Computed values

DFT-r2SCAN run on AgHg2F6 in P4_2/mnm finished: Vzz at the Ag nucleus = 16.8 ×10²¹ V/m², η of the EFG at Ag = 0.26
r2SCAN+rVV10 run on Ba2Al in I4/mmm finished: Vzz at the Ba nucleus = 4.30 ×10²¹ V/m², η of the EFG at Ba = 0.04, magnitude of e²qQ/h at the Ba site = 24.6 MHz, frequency of the uppermost Ba NQR line = 12.3 MHz, Vzz at the Al nucleus = -0.61 ×10²¹ V/m², η of the EFG at Al = 0.10
DFT-r2SCAN run on ScV6Ga6 in Immm finished: Vzz at the Sc nucleus = 1.21 ×10²¹ V/m², η of the EFG at Sc = 0.47, magnitude of e²qQ/h at the Sc site = 6.43 MHz, frequency of the uppermost Sc NQR line = 1.35 MHz
r2SCAN+rVV10 run on PbGa2ZrCl8 in P2/m finished: Vzz at the Pb nucleus = 15.2 ×10²¹ V/m², η of the EFG at Pb = 0.83, Vzz at the Ga nucleus = 4.31 ×10²¹ V/m², η of the EFG at Ga = 0.45, magnitude of e²qQ/h at the Ga site = 17.8 MHz, frequency of the uppermost Ga NQR line = 9.21 MHz